Simulation summary

gallium mononitride, P-vacancy pair (P$_\text{N}$–V$_\text{N}$), charge 0, spin 1/2, about Cs symmetry, nucleus: Ga with 2 N at 1.96 Å, 1 P at 2.26 Å and 1 Ga at 2.65 Å, 3.15 Å from the atom with the most spin
functional: DD-PBE0 on HSE06 geometries
nuclear quadrupole coupling constant (NQCC) of gallium-69: 14.6 MHz
integrated spin magnetization in the atom's Voronoi volume: 0.140 electrons

indium gallium zinc oxide (space group P2/m), Al-vacancy pair (Al$_\text{Ga}$–V$_\text{Zn}$), Ga and Zn ordered in rows, charge -1, spin 1/2, about C1 symmetry, nucleus: Ga with 4 O at 1.83 to 1.89 Å, 2.39 Å from the atom with the most spin
functional: HSE06
remark: this charge is never the stable one
nuclear quadrupole coupling constant (NQCC) of gallium-69: -20.3 MHz
electric field gradient asymmetry parameter: 0.68
integrated spin magnetization in the atom's Voronoi volume: -0.005 electrons
N$_{s}$↑ − N$_{s}$↓ in the atom's PAW sphere: -0.003 electrons
N$_{p}$↑ − N$_{p}$↓ in the atom's PAW sphere: -0.005 electrons
integrated d spin density inside the atomic PAW sphere: 0.002 electrons

β-gallium sesquioxide, N-vacancy pair (N$_\text{O}$–V$_\text{Ga}$), charge -1, spin 1/2, on the Ga site with 4 O at a mean 1.84 Å and the O site with 3 Ga at a mean 1.87 Å, about C1 symmetry, nucleus: Ga with 6 O at 1.89 to 2.14 Å, 4.28 Å from the atom with the most spin
functional: r2SCAN on HSE06 geometries
remark: this charge is never the stable one
nuclear quadrupole coupling constant (NQCC) of gallium-69: 25.7 MHz
integrated spin magnetization in the atom's Voronoi volume: 0.002 electrons